Computed values

PBEsol gives ZrMoCN in P3m1 (ε_[0001] = -3%, uniaxial) (remark: doubtful) an energy difference ΔE with respect to the unstrained lattice of 9.687 meV/atom.

PBE gives a sheet of InSe (in-plane uniaxial ε = -1.2%, ⊥ shortest lattice translation) an energy difference ΔE with respect to the unstrained lattice of 0.978 meV/atom and a uniaxial membrane stress (negative in compression) of -0.573 N/m.

PET-MAD-S 1.6 (machine-learned potential) predicts that ordered Sn₀.₅Ge₀.₅C in Cm (+0.5% biaxial strain parallel to (001)) has an energy difference ΔE with respect to the unstrained lattice of 0.891 meV/atom and a mean in-plane normal stress in the tension-positive convention of 1.999 GPa.

PET-OMat-S (machine-learned potential) predicts that ScAl2N3 in P3m1 (+2% biaxial strain in the (0001) plane) has an energy difference ΔE with respect to the unstrained lattice of 10.40 meV/atom and a mean in-plane normal stress in the tension-positive convention of 6.705 GPa.

PBE gives YSc₂AlN₄ in I4/mmm (-3.6% axial strain along [001] at fixed cross-section) an energy difference ΔE with respect to the unstrained lattice of 22.70 meV/atom and a σ (uniaxial, tension positive) of -18.45 GPa.

PET-OMat-S (machine-learned potential) gives Pt2AuAg in P2/m (+1.5% biaxial strain in the (001) plane) an energy difference ΔE with respect to the unstrained lattice of 6.220 meV/atom and a mean in-plane normal stress in the tension-positive convention of 3.864 GPa.

PBE gives Y₂Sc₂InN₅ in I4/mmm (+1% biaxial strain parallel to (001)) an energy difference ΔE with respect to the unstrained lattice of 2.631 meV/atom and a mean in-plane normal stress in the tension-positive convention of 3.260 GPa.

PET-OMAD-S (machine-learned potential) gives gamma-Nb4N3 in I4/mmm (-1.6% biaxial strain in the (001) plane) an energy difference ΔE with respect to the unstrained lattice of 11.97 meV/atom and a mean in-plane normal stress in the tension-positive convention of -10.71 GPa.

PET-OMAD-S (machine-learned potential) predicts that berthierite (FeSb₂S₄) in Pnma (+1.2% biaxial strain parallel to (001)) has an energy difference ΔE with respect to the unstrained lattice of 1.927 meV/atom and a mean in-plane normal stress in the tension-positive convention of 1.301 GPa.

PBE predicts that chalcopyrite AgAlSe2 in I-42d (-3% biaxial strain in the (110) plane) has an energy difference ΔE with respect to the unstrained lattice of 11.96 meV/atom and a mean in-plane normal stress in the tension-positive convention of -2.490 GPa.

PET-OMAD-S (machine-learned potential) predicts that ordered Cd₀.₂₅Zn₀.₇₅S₀.₅Te₀.₅ in Cmm2 (ε_[001] = +1%, uniaxial) has an energy difference ΔE with respect to the unstrained lattice of 0.317 meV/atom and a σ (uniaxial, tension positive) of 0.414 GPa.

PET-OMat-S (machine-learned potential) predicts that Ti₄Co₅Ni in P4/mmm (ε_[100] = +1.6%, uniaxial) has an energy difference ΔE with respect to the unstrained lattice of 0.824 meV/atom and a σ (uniaxial, tension positive) of 1.207 GPa.

PBEsol predicts that GeSiN₂O in Cc (ε_[010] = -1%, uniaxial) has an energy difference ΔE with respect to the unstrained lattice of 0.801 meV/atom and a σ (uniaxial, tension positive) of -1.725 GPa.

PET-MAD-S 1.6 (machine-learned potential) predicts that GaAl3O6 in R3 (+0.75% biaxial strain in the (11-20) plane) has an energy difference ΔE with respect to the unstrained lattice of 1.421 meV/atom and a mean in-plane normal stress in the tension-positive convention of 3.422 GPa.

MACE-MPA-0 (machine-learned potential) predicts that LaGdO2S in P3m1 (+3% uniaxial strain along [11-20]) has an energy difference ΔE with respect to the unstrained lattice of 6.123 meV/atom and a σ (uniaxial, tension positive) of 3.482 GPa.

PBE gives ordered W₀.₅Mo₀.₅O₃ in P4/n (ε_[100] = -2.25%, uniaxial) an energy difference ΔE with respect to the unstrained lattice of 3.216 meV/atom and a σ (uniaxial, tension positive) of -2.955 GPa.